DFT results

Calculations on Hf3ZnN (No. 63) with r²SCAN+rVV10 yield a Wulff shape elongation of 1.01, an ECS flatness of 1.05, a fraction of the Wulff shape covered by the predominant {hkl} family of 28 %, a mean specific surface energy of the Wulff polyhedron of 2.394 J/m^2, an energy of formation of a 5 nm nanocrystal of -0.712 eV per atom and a degree of sphericity of the equilibrium crystal habit of 0.95.

With r2SCAN meta-GGA, we obtain for Zr8C5 (No. 166) a Wulff shape elongation of 1, an ECS flatness of 1.1, a mean specific surface energy of the Wulff polyhedron of 1.92 J/m^2 and an energy of formation of a 5 nm nanocrystal of -0.559 eV per atom.

Calculations on LNO327 (No. 63) with r2SCAN meta-GGA yield a Wulff shape elongation of 1.04, an ECS flatness of 1.19, a fraction of the Wulff shape covered by the predominant {hkl} family of 32 %, a mean specific surface energy of the Wulff polyhedron of 1.191 J/m^2, an energy of formation of a 5 nm nanocrystal of -2.658 eV per atom and a degree of sphericity of the equilibrium crystal habit of 0.95.

Calculations on GaAlBi2 (I-42d) with r²SCAN+rVV10 yield a Wulff shape elongation of 1.05, an ECS flatness of 1, a mean specific surface energy of the Wulff polyhedron of 0.57 J/m^2, an energy of formation of a 5 nm nanocrystal of 0.162 eV per atom and a degree of sphericity of the equilibrium crystal habit of 0.94.

Calculations on NaLuO2 (No. 166) with r²SCAN+rVV10 yield a Wulff shape elongation of 1, an ECS flatness of 1.16, a fraction of the Wulff shape covered by the predominant {hkl} family of 84 %, a mean specific surface energy of the Wulff polyhedron of 1.06 J/m^2, an energy of formation of a 5 nm nanocrystal of -2.988 eV per atom and a degree of sphericity of the equilibrium crystal habit of 0.84.

Calculations on BaRh2Si9 (C2/c) with r2SCAN meta-GGA yield a Wulff shape elongation of 1.029, an ECS flatness of 1.1, a fraction of the Wulff shape covered by the predominant {hkl} family of 17 %, a mean specific surface energy of the Wulff polyhedron of 1.18 J/m^2, an energy of formation of a 5 nm nanocrystal of -0.231 eV per atom and a degree of sphericity of the equilibrium crystal habit of 0.96.

Calculations on orthorhombic Sr2Si (Pnma) with r²SCAN+rVV10 yield a Wulff shape elongation of 1.03, an ECS flatness of 1.06, a fraction of the Wulff shape covered by the predominant {hkl} family of 19 %, a mean specific surface energy of the Wulff polyhedron of 0.759 J/m^2, an energy of formation of a 5 nm nanocrystal of -0.283 eV per atom and a degree of sphericity of the equilibrium crystal habit of 0.95.

With r2SCAN meta-GGA, we obtain for double perovskite Sr2InTaO6 a Wulff shape elongation of 1.01, an ECS flatness of 1.03, a fraction of the Wulff shape covered by the predominant {hkl} family of 25 %, a mean specific surface energy of the Wulff polyhedron of 1.332 J/m^2, an energy of formation of a 5 nm nanocrystal of -2.834 eV per atom and a degree of sphericity of the equilibrium crystal habit of 0.94.